Simulation summary

clean Si(001)-2×1, band of the symmetric Si-H stretch of SiH2 bonded to Si (one mode per cell) at the reacting site after the step Si2H6(g) → Si2H5* + H* (at the two atoms of one dimer (bare Si and bare Si)), 2.4 nm² cell / rev-vdW-DF2 (remark: not checked against measurements; the product may have lower forms) / IR intensity per cell from the dynamic dipole normal to the surface: 4.2 km/mol
HfO₂(1̄11) (monoclinic, hydroxylated, terminal OH 2.3/nm², bridging OH 2.3/nm²), band of the bend of OH bonded to Hf (one mode per cell) at the reacting site before the step O-H* + HfBr4 → O-HfBr3* + HBr, in-plane cell area of 1.3 nm² / r²SCAN+rVV10 (remark: not checked against measurements) / IR intensity per cell from the dynamic dipole normal to the surface: 27 km/mol
H-covered Ge(001)-2×1, with its top layer of Si, band of the bend of SiH bonded to two Ge (mixed with the bend of H bonded to two Si; the lower in wavenumber of 2 such; one mode per cell) at the reacting site after the step H* + H* → H2(g) (with both atoms from the first of two neighbouring top atoms that aren't dimerised (SiH-H and SiH-H); each site atom also has an outer H), 2.6 nm² cell / DFT-PBEsol (remark: not checked against measurements; the product may have lower forms; rough, from few k-points) / per-cell infrared absorption intensity summed over x and y in the surface plane: 160 km/mol
β-Si3N4(0001) with 6.0 NH2 and 6.0 NH per nm², band of the antisymmetric deformation of CH3 bonded to C (2 modes per cell) at the reacting site after the step N-H* + Si(nPr)Cl3 → N-Si(nPr)Cl2* + HCl, 1.5 nm² cell / r²SCAN+rVV10 (remark: not checked against measurements; the product may have lower forms) / IR intensity per cell from the dynamic dipole normal to the surface: 4.8 km/mol